Calculated properties

| Compound | Symmetry | System | Theory | Remark | Relative energy vs. P21/m ordering [meV/atom] |
|---|---|---|---|---|---|
| SnCdSTe | #160 | - | DFT-PBEsol | - | 0.692 |
| TeAsI | #6 | ordering with Pm symmetry, 67% of pairs unlike | MACE-MPA-0+D3(BJ) (machine-learned potential) | doubtful | 114.7 |